Calculated properties

Within GGA-PBE, hexagonal Al3Pt2Y (space group P6/mmm) is found to have an atomic volume of 17.7 A^3/atom. Within r²SCAN, La2Pa4O13 (space group C2/m) is found to have a magnetic moment per atom of 0.00 μB/atom. Within r²SCAN, orthorhombic NbHfLaO6 (space group Imm2) is found to have a magnetic moment per atom of 0.00 μB/atom. Na13Ca2U2P3 (space group R-3m) (compare: mixture) was studied in LDA, where its LDA equilibrium volume equals 31.39 A^3/atom, its LDA formation energy equals -0.276 eV atom⁻¹ and its maximum local magnetic moment (LDA) equals 1.27 μB. Within HSE, cubic AlFeLiH6 (space group F-43m) is found to have a computed electronic band gap of 4.14 eV. Within r²SCAN, monoclinic KRuP2O8 (space group C2/m) is found to have a computed electronic band gap of 1.01 eV. Within r²SCAN, hexagonal NbNaO2 (space group P-6m2) is found to have a magnetic moment per atom of 0.00 μB/atom. orthorhombic OsHfSi (space group Ima2) was studied in r²SCAN, where its ΔE_f equals -0.91 eV atom⁻¹.